Calculated properties

DFT-r2SCAN predicts that the (111) surface of LuNi4Cd (F-43m) (ending in 3 Ni over Lu) has a work function of 4.82 eV. r2SCAN+rVV10 predicts that the (101) surface of Eu4As2O (I4/mmm) (ending in Eu over As) has a work function of 2.61 eV. DFT-r2SCAN predicts that the (100) surface of Ta3B2 (P4/mbm) (ending in Ta over B) has a work function of 4.15 eV. DFT-r2SCAN predicts that the (100) surface of Sc2HfAlC (P4/mmm) (ending in ScHfC over ScAl) has a work function of 3.72 eV. DFT-r2SCAN gives a Ti3TaN4(210) slab (Pm-3m) (outermost layer Ti2N2, subsurface TiTaN2) a work function of 2.98 eV. DFT-r2SCAN predicts that a Sr2CaAg2(100) slab (P4/mbm) (outermost layer Ag, subsurface Sr) has a work function of 2.74 eV. DFT-r2SCAN predicts that a ZrHg3(100) slab (Pm-3m) (outermost layer ZrHg, subsurface 2 Hg) has a work function of 3.98 eV. DFT-r2SCAN predicts that a D022 VNi3(101) slab (outermost layer Ni, subsurface Ni and V) has a work function of 4.57 eV. DFT-r2SCAN predicts that an ordered Hf0.5Zr0.5N(10-11) slab (R-3m) (outermost layer a half layer of Hf, subsurface N) has a work function of 3.57 eV. DFT-r2SCAN gives the (0001) surface of Mg2B (R3m) (ending in Mg over Mg, Mg and 2 B) a work function of 3.92 eV. DFT-r2SCAN predicts that a MnPtAl(10-10) slab (P63/mmc) (outermost layer PtAl, subsurface PtAl) has a work function of 4.39 eV. DFT-r2SCAN gives the (100) surface of Bi2Cu2O2TeS (P4mm) (ending in BiCuOS over BiCuOTe) a work function of 3.94 eV. DFT-r2SCAN gives an ordered ScIn0.25Al0.75(110) slab (Pmma) (outermost layer Sc2Al2, subsurface Sc2InAl) a work function of 3.57 eV. DFT-r2SCAN predicts that the (111) surface of RbOs2O6 (Fd-3m) (ending in 3 O over Rb) has a work function of 4.90 eV. DFT-r2SCAN gives a Mo2CoB2(001) slab (Immm) (outermost layer a half layer of Mo, subsurface Mo) a work function of 4.59 eV. DFT-r2SCAN predicts that a Ca3Ni7B2(0001) slab (R-3m) (outermost layer Ni, subsurface Ca) has a work function of 3.07 eV. r2SCAN+rVV10 gives a Sb4As2Se3(101) slab (C2/m) (outermost layer SbAs (out of Sb4As2Se3), subsurface Sb3AsSe3 (out of Sb4As2Se3) and Sb4As2Se3) a work function of 4.73 eV. DFT-r2SCAN predicts that a Ho2Zn17(10-11) slab (R-3m) (outermost layer Zn, subsurface 2 Zn) has a work function of 4.18 eV. DFT-r2SCAN gives an YCr4Al8(101) slab (I4/mmm) (outermost layer a half layer of Al, subsurface YCr2Al2) a work function of 3.99 eV. DFT-r2SCAN gives the (0001) surface of Zr5Sn3P (P63/mcm) (ending in ZrP (out of Zr2P) over Zr3Sn3) a work function of 3.88 eV. DFT-r2SCAN predicts that a La4Ni2Zn3(001) slab (P2/m) (outermost layer La, subsurface La and Ni) has a work function of 2.59 eV. DFT-r2SCAN predicts that a V7S8(100) slab (P-1) (outermost layer 2 S, subsurface V) has a work function of 5.32 eV. DFT-r2SCAN gives a TiRhIrZn(100) slab (F-43m) (outermost layer a half layer of TiZn, subsurface RhIr) a work function of 3.88 eV. DFT-r2SCAN gives a Co3SnB(100) slab (Pm-3m) (outermost layer CoSn, subsurface Co2B) a work function of 4.37 eV.